At the DFT-PBEsol level, Sn replacing Ge (Sn(Ge)) (site 2 of 3) in Ge4La2Pd3Zn (#21) (1 in every 12 substituted) shows a substitution energy of 0.28 eV.
According to mBEEF, Hf substituting for Sc (11-fold site) in Sc6RuP2 (P31m) (1 in 18) (remark: doubtful: it includes the strain energy of another functional's geometry) has a substitution energy of 0.32 eV.
At the PET-OMat-S (machine-learned potential) level, Cd replacing Ge (Cd(Ge)) in C11b molybdenum digermanide (1 in every 18 substituted) shows a substitution energy of 1.58 eV.
At the WC level, I replacing Te (I(Te)) (site 1 of 3) in Hg2SeTe (#156) (1 in every 9 substituted) shows a substitution energy of -0.01 eV.
At the PET-OMat-S+D3(BJ) (machine-learned potential) level, I substituting for Se in CdSe (Fm-3m) (1 in 16) shows a substitution energy of -0.13 eV.
According to WC, Au replacing Ru (Au(Ru)) in Al5RuSc (#123) (1 in every 4 substituted) (remark: doubtful: it includes the strain energy of another functional's geometry) has a substitution energy of 0.63 eV.
At the optB88-vdW level, Bi replacing In (Bi(In)) in Co4InSe8 (#216) (1 in every 4 substituted) (remark: doubtful: it includes the strain energy of another functional's geometry) shows a substitution energy of 1.22 eV.
At the DFT (r2SCAN) level, Hf substituting for V (site 1 of 3) in V5S8 (C2/m) (1 in 10) shows a substitution energy of -2.17 eV.
At the DFT-PBEsol level, Zn replacing Au (Zn(Au)) (site 4 of 5) in Au5Ge3Sr4 (#8) (1 in every 15 substituted) shows a substitution energy of 0.47 eV.
According to MACE-MPA-0 (machine-learned potential), K replacing La (K(La)) (3-fold site) in La5Pt2Sn (#69) (1 in every 20 substituted) has a substitution energy of 1.28 eV.
At the hybrid DFT (HSE06) level, Cl replacing Se (Cl(Se)) in a sheet of tin(IV) selenide (SnSe2) (1 in every 24 substituted) (remark: doubtful: it includes the strain energy of another functional's geometry) shows a substitution energy of -0.42 eV.
At the hybrid DFT (HSE06) level, Zn replacing Sb (Zn(Sb)) in Cs3SbTe3 (#160) (1 in every 4 substituted) shows a substitution energy of 0.64 eV.
At the MACE-MPA-0 (machine-learned potential) level, Mn substituting for Sc in Sc3PtGa2Al3 (P-62m) (1 in 9) shows a substitution energy of 2.09 eV.
According to DFT (r2SCAN), In replacing Cd (In(Cd)) in CdSe2Te2Zn3 (#156) (1 in every 4 substituted) has a substitution energy of 0.98 eV.
According to vdW-DF3-opt1, Se substituting for Te in Sc2GeTe (R3m) (1 in 7) (remark: doubtful: it includes the strain energy of another functional's geometry) has a substitution energy of -0.67 eV.
According to MACE-MPA-0 (machine-learned potential), In replacing Sr (In(Sr)) in strontium lutetium oxide (SrLu2O4) (#63) (1 in every 4 substituted) has a substitution energy of 3.92 eV.
At the DFT-PBEsol level, Ga replacing Cu (Ga(Cu)) in stannite CZGSe (#121) (1 in every 8 substituted) shows a substitution energy of 0.45 eV.
At the BEEF-vdW level, Mn replacing Ge (Mn(Ge)) in pyrochlore indium digermanate (1 in every 8 substituted) (remark: doubtful: it includes the strain energy of another functional's geometry) shows a substitution energy of -0.30 eV.
At the MACE-MPA-0 (machine-learned potential) level, Se replacing S (Se(S)) (site 4 of 6) in cadmium(II) sulfide (CdS) (#8) (1 in every 24 substituted) shows a substitution energy of 0.07 eV.
At the DFT (r2SCAN) level, Sn replacing In (Sn(In)) (next to 4 In, 4 Mg and 4 Y) in In3Mg2Y (#12) (1 in every 18 substituted) shows a substitution energy of -0.12 eV.
According to PET-OMat-S (machine-learned potential), Co replacing Pt (Co(Pt)) (site 3 of 4) in PdPt9Ti2 (#123) (1 in every 18 substituted) has a substitution energy of 0.52 eV.
At the hybrid DFT (HSE06) level, Lu replacing Sc (Lu(Sc)) in AlMn3Sc2 (#166) (1 in every 8 substituted) shows a substitution energy of 0.51 eV.
At the hybrid DFT (HSE06) level, As substituting for Ge in Y8GaGe3Te4 (R-3m) (1 in 6) shows a substitution energy of -1.89 eV.
At the MACE-MPA-0 (machine-learned potential) level, Ag replacing Pd (Ag(Pd)) (site 2 of 4) in HfPd9Zn2 (#123) (1 in every 36 substituted) shows a substitution energy of -0.02 eV.